Calculated properties

Compound; Space group; System; Theory; Remark; Result
amorphous In-Ga-Zn oxide (In:Ga:Zn = 2:3:1); -; "In atom (neighbours O at 2.10, 2.13, 2.16, 2.21, 2.23 and 2.36 Å; nearest metal Ga at 3.03 Å; 4.51 Å from the defect) at an O vacancy with one H 3.0 Å away (charge 0; as H on metal; the missing O was bonded to 2 Ga and 1 Zn; the metals nearest to the vacant site are Zn at 2.1 Å, In at 2.1 Å, In at 2.5 Å, Ga at 3.2 Å and Ga at 3.6 Å)"; HSE06 on r2SCAN geometries; "a learned potential made the glass; this form is never the stable one in HSE06"; "local s spin magnetization inside the PAW sphere 0.003 electrons; p spin population ρp inside the atom's PAW sphere 0.001 electrons; d spin density integrated over the atom's PAW sphere 0.000 electrons"
zinc-blende InP; F-43m; Sb on In's site, net spin 1 μB at charge +1 and 0 μB at charge 0; DD-r2SCAN; -; "generalized coordinate change ΔQ, charge states +1/0 1.83 amu^½ Å; largest atomic displacement between the +1 and 0 charge states 0.10 Å"
Ta; No. 229; random distribution of Hf on the Ta sublattice, defect-to-lattice-site ratio 12.0:100; DFT-PBEsol; -; "smallest nearest-neighbour separation between hafnium atoms 2.91 Å; d_min(Hf–Ta) 2.78 Å; smallest nearest-neighbour separation between tantalum atoms 2.70 Å"
gaseous Ir(CH3N(CH3)NH)Cl2; -; -; r2SCAN-D4//ωB97X-D3(BJ); strong spin-orbit coupling is left out; ΔEST (triplet minus singlet) 0.8 kJ/mol
Si–N bond cleavage in SiF3-NHSi(CH3)3 (a cluster model of SiCN) by HF in aqueous solution; -; associative pathway, 3 additional explicit waters, etchant concentration 1 mol/L; ωB97M-V/SMD//B3LYP-D4; "this method missed its lab check; ωB97M-V's Si-N barriers are far below those from measured etch rates"; "activation free energy at 25 °C (largest rise from the reactants or any earlier minimum) 66.9 kJ/mol; log10 of the per-bond transition state theory rate in s⁻¹ at 25 °C in 1 M etchant 1.1"
HfSiO4; I41/amd; La on Hf's site next to interstitial H, charge -1, spin 1/2, about C1 symmetry; DD-PBE0 on HSE06 geometries; this charge is never the stable one; "N↑ − N↓ summed over all H atoms 0.60 electrons; N↑ − N↓ summed over all Hf atoms 0.02 electrons; N↑ − N↓ summed over all La atoms 0.00 electrons; N↑ − N↓ summed over all O atoms 0.38 electrons; N↑ − N↓ summed over all Si atoms 0.00 electrons"
F diffusion along the coherent interface of W(001) with TiN(001); -; domain-matched at 1:1 surface unit cells, 0° twist, TiN carrying strains of 5.9% and 5.9%; DFT-PBEsol; "the same calculation in r2SCAN missed its lab check; an idealized interface; metastable, as the host can rebuild around the defect"; energy of the segregated solute minus that at its most stable site in bulk W -1.94 eV
V_O near the HfO2/Ge(001) interface; -; 1.1 Å into the amorphous HfO2 from interface 2, the lower (001) face of Ge against HfO2, at a site bonded to 1 Ge + 1 Hf; TASK; "one site in one model; includes a wider rearrangement of the stack; a nearby site is lower; a lower state of another sort isn't counted; not converged with the cell's size; the same calculation in HSE06 missed its lab check"; effective U for charge state -1 -0.57 eV
transition state of the gas-phase abstraction Rh(EtCp)(CO)2 + O → Rh(cyclo[C(CH2CH2)CHCHCHCH])(CO)2 + OH; -; reaction in the triplet state; ωB97X-D3(BJ); -; "imaginary frequency ν‡ (absolute value) 1761 cm-1; length of the additional Rh-O bond between the two reactants 2.34 Å; Rh-O Mayer bond order (extra bond between the reactants) 0.61; sum of Hirshfeld charges on the atoms of the first reactant 0.38 e; net unpaired spin population on the atoms from the first reactant 1.12"
β-Ga2O3; C2/m; Cl on O's site next to S on O's site, charge +1, on the O site with 3 Ga at 1.84 to 1.94 Å, atom: S with 3 Ga at 2.18 to 2.29 Å and 2 O at 2.81 Å, part of the defect; DFT-r2SCAN; -; net Bader charge on S in the ground state -0.95 e
cubic BAs; No. 216; point defect Au(B); DD-RSH-CAM; "spin-orbit coupling matters here, and is left out; less sure for a partly filled d or f shell"; "donor level (+1/0) above Ev 0.43 eV; donor level (+1/0) below Ec 1.36 eV; acceptor level (0/−1) above Ev 0.97 eV; acceptor level (0/−1) below Ec 0.82 eV"
Si-substituted wurtzite AlN (cation-site fraction 6.25%) with compensating cation vacancies (cation-site fraction 2.08%); -; (0001)-oriented film at -2% biaxial strain, single Al44Si3N48 special quasirandom structure, lowest unconstrained polarization-switching path found for 48 formula units; r2SCAN+rVV10; not checked against measurements; ΔEsw (switching barrier) 79.3 meV per formula unit